Simulation summary

GGA-PBEsol gives Ta₂SnSe₄ (Imm2) ((100) biaxial strain, ε = +2.4%) a V/N of 23.7 Å3/atom.